Simulation summary

- OH-terminated a-SiO2, 4.1 OH/nm², etch step (*O)SiF3 + HF(g) + H2O(g) → *OH + H2O(g) + SiF4(g) (HF breaking the last Si-O back bond, with H2O as the proton's relay; once the site has reacted with 2 HF), initial first coordination shell of one Si: F at 1.57, 1.57, 1.57 Å and O at 1.59 Å, in-plane cell area 1.45 nm²: HSE06-D3(BJ)//r²SCAN+rVV10 (remark: not checked against measurements; one patch of a glass that a learned potential made; one site of one small amorphous model; the surface is metastable, as it has a lower form) coadsorption energy of the two molecules before reaction (negative = bound) -1.45 eV, ΔE (separated reactants → separated products) -0.02 eV, energy of the separated products relative to the separated reactants, at the most favourable site found -0.02 eV, ΔE_rxn (separated reactants → adsorbed products, before desorption) -0.97 eV, E_des,total (both gaseous products) 0.96 eV
- (2×1) Si(100) with H on every dimer atom, one each, etch step (*Si)2(*SiH)Si(OH) + H2O(g) + NH3(g) → (*Si)2Si(OH)2 + *SiH2 + NH3(g) (H2O breaking the Si-Si dimer bond, with NH3 as the proton's relay), 1.18 nm^2 surface supercell: ωB97M-V//r²SCAN+rVV10 with a CCSD(T) cluster correction (remark: not checked against measurements) coadsorption energy of the two molecules before reaction (negative = bound) -0.84 eV, ΔE (separated reactants → separated products) -1.16 eV, ΔE_rxn (separated reactants → adsorbed products, before desorption) -1.69 eV, desorption energy of the product molecule 0.54 eV
- amorphous Si3N4 with 4.3 NH2 and 4.3 NH per nm², etch step (*N)3Si(NH2) + HF(g) + HF(g) → (*N)2SiF(NH2) + *NH + HF(g) (HF breaking the Si-N back bond, with a second HF as the proton's relay), at a site where one Si atom starts bonded to N at 1.73, N at 1.73, N at 1.79, N at 1.79 Å, 1.16 nm² cell: HSE06-D3(BJ)//r²SCAN+rVV10 (remark: not checked against measurements; one patch of a glass that a learned potential made; one site of one small amorphous model; the surface is metastable, as it has a lower form) coadsorption energy of the two molecules before reaction (negative = bound) -1.67 eV, energy of the separated products relative to the separated reactants, at the most favourable site found -1.99 eV
- (2×1)-reconstructed Si0.5Ge0.5(100) surface with each dimer atom terminated by one hydrogen atom, etch step (*Si)2SiF2 + HF(g) + H2O(g) → (*Si)SiF3 + *SiH + H2O(g) (HF breaking the Si-Si back bond, with H2O as the proton's relay; once the site has reacted with 1 HF), attack on the 2.35 Å bond of Si, initial distances to F, F, Si and Si of 1.60, 1.61, 2.34 and 2.35 Å respectively, 1.22 nm² slab cell: r²SCAN+rVV10 (remark: not checked against measurements; one random arrangement of the alloy) coadsorption energy E_coads of both reactant molecules (negative = bound) -0.90 eV, ΔE_rxn with reactants and products at infinite separation -1.30 eV, ΔE (separated reactants → adsorbed products) -1.46 eV, desorption energy E_des of the volatile product 0.16 eV